First-principles data

## InGa2Al3As6 [P3m1]
rSCAN results
computed smallest valence-to-conduction band gap at the same k-point: 1.000 eV